crystal	space group	method	out-of-plane (c-axis) ρλ product [10⁻¹⁶ Ω m²]
BeCd5	R32	DFT-PBEsol	12.95
tin monoarsenide	I4/mmm, #139	DFT-PBE	9.684